First-principles data

The (001) surface plane of magnesium cadmium telluride MgCdTe2 (I-42d) (top layer Mg (out of MgCd), then 2 Te, from the bulk band edges) was studied in r²SCAN+rVV10, where its ionization potential (IP) equals 6.79 eV.
The (110) surface plane of gallium aluminum nitride GaAl3N4 (P-43m) (top layer Al2N2, then GaAlN2, from the bulk band edges) was studied in HSE06 hybrid DFT, where its ionization potential (IP) equals 6.79 eV.
The (10-1) surface plane of barium scandium oxide Ba2Sc2O5 (C2/c) (top layer ScO, then O, from the bulk band edges) was studied in r2SCAN meta-GGA, where its ionization potential (IP) equals 5.48 eV.
The (101) surface plane of lithium copper oxide Li2CuO2 (Immm) (top layer half a plane of Cu, then Li, from the bulk band edges) was studied in r2SCAN meta-GGA, where its ionization potential (IP) equals 4.78 eV.
Within r²SCAN+rVV10, the (001) surface of beta-ReCl4 (P2/c) (ending in Cl over Cl and Cl, from the bulk band edges) is found to have an ionization potential (IP) of 6.93 eV.
Within HSE06 hybrid DFT, a (10-11)-oriented BaPb2(CO3)2F2 surface (R-3m) (top layer Pb, then O (out of 3 O), F, C, 2 O (out of 3 O) and Ba, from the bulk band edges) is found to have an ionization potential (IP) of 6.09 eV.
a (20-1)-oriented CoC2O4·2H2O surface (C2/c) (top layer 2 H, then O, from the bulk band edges) was studied in r²SCAN+U+rVV10, where its ionization potential (IP) equals 5.61 eV.
a (010)-oriented Rb2Ga2O(BO3)2 surface (P21/c) (top layer O, then 2 O, from the bulk band edges) was studied in r2SCAN meta-GGA, where its ionization potential (IP) equals 6.72 eV.
a (010)-oriented gamma-Ca2GeO4 surface (top layer half a plane of Ca, then O, from the bulk band edges) was studied in HSE06 hybrid DFT, where its ionization potential (IP) equals 6.68 eV.
Within HSE06 hybrid DFT, the (10-10) surface plane of silver zinc scandium fluoride AgZnScF6 (P-31c) (top layer half a plane of Ag2F4, then ZnSc, from the bulk band edges) is found to have an ionization potential (IP) of 7.79 eV.
Within HSE06 hybrid DFT, a (110)-oriented triclinic CaGe2O5 surface (top layer 2 O, then O, from the bulk band edges) is found to have an ionization potential (IP) of 8.03 eV.
Within r2SCAN meta-GGA, a (101)-oriented ZnGa2GeN4 surface (I-42m) (top layer half a plane of Zn, then N, from the bulk band edges) is found to have an ionization potential (IP) of 5.91 eV.
The (010) surface plane of barium platinum sulfide Ba3PtS2 (Immm) (top layer Ba3PtS2, then Ba3PtS2, from the bulk band edges) was studied in HSE06 hybrid DFT, where its ionization potential (IP) equals 4.48 eV.
Within HSE06 hybrid DFT, the (20-21) surface plane of lutetium copper sulfide LuCuS2 (P3m1) (top layer S, then Lu, from the bulk band edges) is found to have an ionization potential (IP) of 5.84 eV.
Within r2SCAN meta-GGA, the (10-1) surface of Ba3P4O13 (P-1) (ending in Ba over Ba and O, from the bulk band edges) is found to have an ionization potential (IP) of 5.60 eV.
Within r2SCAN meta-GGA, the (20-1) surface plane of jeppeite (K2Ti6O13) (C2/m) (top layer K (out of KO), then O, O (out of KO) and Ti, from the bulk band edges) is found to have an ionization potential (IP) of 5.16 eV.
The (001) surface plane of cesium manganese oxide Cs3MnO3 (P-1) (top layer O, then Cs, from the bulk band edges) was studied in HSE06 hybrid DFT (remark: The ionisation energy lies outside the usual range, so it may be wrong), where its ionization potential (IP) equals 2.26 eV.
The (100) surface plane of CsVO2(SeO3) (P21) (top layer Cs, then O, O, half a plane of O, V and Se, from the bulk band edges) was studied in r2SCAN meta-GGA, where its ionization potential (IP) equals 6.86 eV.
Within HSE06 hybrid DFT, a (010)-oriented Ba3GeO surface (Pnma) (top layer half a plane of Ba, then O, from the bulk band edges) is found to have an ionization potential (IP) of 1.73 eV.
Within HSE06 hybrid DFT, a (010)-oriented double perovskite Ca3TeO6 surface (top layer O, then O and CaO, from the bulk band edges) is found to have an ionization potential (IP) of 7.75 eV.
Within r2SCAN meta-GGA, a (110)-oriented Zn2GeSiAs4 surface (I-4) (top layer ZnSiAs2, then ZnGeAs2, from the bulk band edges) is found to have an ionization potential (IP) of 5.17 eV.
Within r2SCAN meta-GGA, the (010) surface plane of CaB2O4(II) (top layer O, then Ca, from the bulk band edges) is found to have an ionization potential (IP) of 6.77 eV.
a (310)-oriented skutterudite IrP3 surface (top layer half a plane of Ir, then P, from the bulk band edges) was studied in r2SCAN meta-GGA, where its ionization potential (IP) equals 4.04 eV.
Within HSE06 hybrid DFT, the (10-11) surface plane of barium calcium selenide BaCa2Se3 (P-3m1) (top layer half a plane of Se, then Ca, Se and Ba, from the bulk band edges) is found to have an ionization potential (IP) of 5.31 eV.
Within r²SCAN+rVV10, the (10-14) surface plane of cesium gadolinium sulfide CsGdS2 (R-3m) (top layer S, then CsGd, from the bulk band edges) is found to have an ionization potential (IP) of 4.64 eV.
a (10-14)-oriented layered LiRhO2 surface (top layer LiRhO2, then LiRhO2, from the bulk band edges) was studied in HSE06 hybrid DFT, where its ionization potential (IP) equals 5.25 eV.
a (010)-oriented Y2(CO3)2(C2O4)·2H2O surface (Cmcm) (top layer half a plane of O, then C, from the bulk band edges) was studied in r²SCAN+rVV10, where its ionization potential (IP) equals 8.36 eV.
a (100)-oriented monoclinic V2O3 surface (top layer O, then V, from the bulk band edges) was studied in r²SCAN+U, where its ionization potential (IP) equals 4.22 eV.
a (101)-oriented Ga2GeTe surface (I-42d) (top layer half a plane of Te, then Ga, from the bulk band edges) was studied in HSE06 hybrid DFT, where its ionization potential (IP) equals 5.26 eV.
Within r2SCAN meta-GGA, the (010) surface of RbNaTiO3 (C2/c) (ending in Rb over O, from the bulk band edges) is found to have an ionization potential (IP) of 4.28 eV.
Within HSE06 hybrid DFT, the (111) surface of LuCu2O4 (C2/c) (ending in Cu over O, from the bulk band edges) is found to have an ionization potential (IP) of 6.11 eV.
Within r²SCAN+rVV10, a (100)-oriented BiSbS3 surface (Pnma) (top layer S, then Sb, from the bulk band edges) is found to have an ionization potential (IP) of 5.73 eV.